Q: What does DFT (r2SCAN) give for substitutional N at the O site in low-density amorphous InGaZnO₄ (ρ = 4.75 g/cm³) (q = 0, N bound to Ga (1.88 Å), In (2.19 Å) and In (2.20 Å)) (remark: a learned potential made the glass)?
A: The Bader partial charge on that nitrogen is -1.14 e.

Q: What does RPBE give for regular network Si-O bond near the interface of a-InGaZnO₄ with an a-SiO₂ overlayer (0.1 Å into the amorphous InGaZnO4 from interface 2, total charge 0, reaction: Si-O + HF → Si-F + H-O) (remark: one path at one site in one model; may include a change elsewhere in the stack; not checked against measurements)?
A: The initial-state energy relative to the isolated neutral site and gas-phase HF is 0.74 eV, the apparent reaction barrier measured from the isolated neutral site and gaseous HF is 1.98 eV and the energy of the final state with respect to the neutral site plus free HF is 0.95 eV.

Task: estimate the DFT (PBEsol) result for polar orthorhombic HfO₂ (space group Pca2_1) with 6.25% of the cations replaced by Ta and 3.12% of the anions replaced by N (stress-free, one Hf₃₀Ta₂O₆₂N₂ SQS, monodomain, 1 = long axis, 3 = polarization direction with fluorite as the nonpolar reference) (remark: not checked against measurements).
Answer: piezoelectric charge constant d33 -1.6 pm/V, piezoelectric charge constant d31 -3.2 pm/V, piezoelectric charge constant d32 -2.0 pm/V, piezoelectric charge constant d15 -3.2 pm/V, piezoelectric charge constant d24 8.1 pm/V and d33,f with in-plane substrate clamping, along c -3.22 pm/V

Task: estimate the harmonic transition-state theory on RPBE//rev-vdW-DF2 result for CH₂NH(ads) → CH₂(ads) + NH(ads) on Mo(321).
Answer: decadic logarithm of the forward rate coefficient in s⁻¹ at 200 °C 5.0, decadic logarithm of the forward rate coefficient in s⁻¹ at 300 °C 6.4, decadic logarithm of the forward rate coefficient in s⁻¹ at 400 °C 7.5, log10 of the reverse reaction rate per site in s⁻¹ at unit coverages and 300 °C -1.7 and log10 of the reactive sticking coefficient at 300 °C 0.0

Task: estimate the r2SCAN-D4//ωB97X-D3(BJ) result for electron-impact ion-pair formation from gas-phase V(SH)₄ yielding V(SH)₃⁺ and SH⁻ (remark: not checked against measurements).
Answer: thermodynamic threshold (T = 0 K) 8.62 eV

Q: What does DFT (r2SCAN) give for an O atom (bonded to 2 In and 1 Ga; 3.92 Å from the defect) at an O vacancy (charge +2; the missing O was bonded to 4 In; nearest metals In at 2.2 Å, In at 2.5 Å, In at 2.6 Å, In at 2.6 Å and In at 3.7 Å) in amorphous phase of In-Ga-Zn-O with 10:1:1 cation stoichiometry (remark: such values missed their lab check; a learned potential made the glass)?
A: The ¹⁷O quadrupole coupling constant (C_Q) is 2.61 MHz and the η (EFG) is 0.40.

Task: estimate the hybrid DFT (HSE06) result for a Si3≡C• dangling bond near the Al₂O₃/4H-SiC(0001) interface (0.9 Å into the 4H-SiC from interface 2, the C face, (000-1), of 4H-SiC against Al2O3, total charge +1, reaction: among the atoms of C-H + H in a bond of the channel, a step that breaks C-Si, C-H and Al-H and forms C-H and C-Al) (remark: one path at one site in one model; a more direct path may be much lower; the products have a lower arrangement; this method missed its lab check).
Answer: ETS − EFS 0.56 eV

Q: What does ωB97M-V/C-PCM//B3LYP-D4 give for the aqueous cleavage of the B-O bond of [B(OH)3-OH]⁻ by H2O2 (keeping its O-O bond) (extra explicit H2O: 3, etchant: 1 mol/L, mechanism: dissociative) (remark: this method missed its lab check)?
A: The Gibbs free energy of the reactant complex relative to the separated reactants at 25 °C is -14.5 kJ mol⁻¹, the Gibbs energy of the first transition state relative to the separated reactants (B-O breaks and H transfer, 25 °C) is 30.7 kJ/mol, the relative Gibbs free energy of the intermediate at 25 °C (bond broken and not replaced, separated reactants = 0) is -9.0 kJ mol⁻¹, the Gibbs energy at 25 °C of the second transition state, where the boron–oxygen bond forms, referenced to infinitely separated reactants is 17.6 kJ mol⁻¹ and the Gibbs energy ΔG of the post-reactive complex relative to the reactants at infinite separation (25 °C) is -23.4 kJ mol⁻¹.

Q: What does ωB97M-V//ωB97X-D3(BJ) give for the vapor-phase oxidative addition (OA) step Pt(CH₃)₂(CO) + NH₃ → PtH(CH₃)₂(NH₂)(CO) (remark: this method missed its lab check on activation energies)?
A: The enthalpy barrier at 298 K with respect to the free reactants on the singlet potential energy surface is 95.6 kJ mol⁻¹.

Q: What does HSE06 on r2SCAN geometries give for F on C's site at the Si core of the basal 30° Shockley partial in SiC (space group P63mc) (4H polytype, Burgers vector 1/3⟨1-100⟩, line along ⟨11-20⟩, glide plane (0001), core structure: glide set, with its core atoms paired along the line, one defect per 12.3 Å of line) (remark: the same calculation in r2SCAN missed its lab check in Si)?
A: The defect–dislocation interaction energy, attraction counted as positive, Fermi energy 0.72 eV above the valence band edge is 1.02 eV and the defect–dislocation interaction energy, attraction counted as positive, Fermi energy 2.96 eV above the valence band edge is 2.89 eV.

Task: estimate the r2SCAN ΔSCF result for a Hf atom (bonded to 7 O at 2.07 to 2.38 Å and 1 F at 2.61 Å; bonded to the added F; 3.4 Å into the amorphous HfO2 from the electrode's outer plane) at F on O's site (1.9 Å into the amorphous HfO2 from the electrode's outer plane) in a stack of TiN(001)/a-HfO₂/TiN(001) stack with 5.2 extra O atoms per nm² (remark: atoms' shifts narrowly missed their lab check; one small model of the interface; the stack has a lower, rebuilt form; a final state screened by an electron from the metal, up to 1 eV under the poorly screened one; the oxide's binding energies are probably too high).
Answer: Hf 4f core-level shift relative to the free HfF₄ molecule (solid BE from EF, molecular BE from E_vac) -8.11 eV

Task: estimate the transition-state theory with Eckart tunneling on ωB97M-V//ωB97X-D3(BJ) result for the vapor-phase oxidative addition (OA) step IrH(CO)₃ + H₂O → IrH₂(OH)(CO)₃ (remark: this method missed its lab check on rates; may be far slower at low pressure).
Answer: log10 of the per-collision reaction probability at 100 °C in the high-pressure limit -22.7, log10 of the per-collision reaction probability at 200 °C in the high-pressure limit -18.9, log10 of the per-collision reaction probability at 300 °C in the high-pressure limit -16.4 and log10 of the per-collision reaction probability at 400 °C in the high-pressure limit -14.6